Simulation summary

GaAl3InBP6 [Cm]
functional: PET-MAD-S 1.6+D3(BJ) (machine-learned potential)
K_0: 88 GPa

Hf4PdPtNi2Si4 [Pm]
functional: PBEsol
K_0: 165 GPa

V2Pt3 [I4/mmm]
functional: MEAM (force field)
K_0: 265 GPa

Ti7WO16 [P1]
functional: SevenNet-0 (machine-learned potential)
K_0: 159 GPa

Fr3K2AgP2 [R-3m]
functional: PBEsol
K_0: 19 GPa

Y3IrNi2Al3 [P-62m]
functional: PBEsol
K_0: 107 GPa

SrMg2InSn [I4mm]
functional: PBEsol
K_0: 41 GPa

Ti6CoRu7Al2 [C2]
functional: PBEsol
K_0: 228 GPa

Rh2AgAu3Zn6 [I4mm]
functional: PET-OMAD-S (machine-learned potential)
K_0: 139 GPa

TiNi5 [Cmmm]
functional: PBEsol
K_0: 218 GPa

HfNb2Si2 [P4/mbm]
functional: PET-OMat-S (machine-learned potential)
K_0: 173 GPa

TaSn2S6 [C2/m]
functional: rVV10
K_0: 36 GPa

Co3AgCu2 [P3m1]
functional: PET-OMat-S (machine-learned potential)
K_0: 150 GPa

Zn6Se5Te [P31m]
functional: Stillinger-Weber (force field)
K_0: 69 GPa

Cr2Pd2AgAu3 [Fmmm]
functional: r2SCAN
K_0: 141 GPa

GaAlAsSb [Pmc21]
functional: PET-OMat-S (machine-learned potential)
K_0: 53 GPa